Simulation summary

Task: estimate the r²SCAN result for Mn2Co4Ga [R-3m].
Answer: maximum local magnetic moment 3.12 μ_B, saturation magnetization 1.62 T, unsigned degree of spin polarisation at E_F 40 % and energy by which FM order is favored over the best competing order 42 meV per magnetic atom

Q: What does LAK give for lithium zinc phosphide [F-43m]?
A: The density ρ is 3.58 g/cm³ and the ΔE vs. competing phases is -122 meV/atom.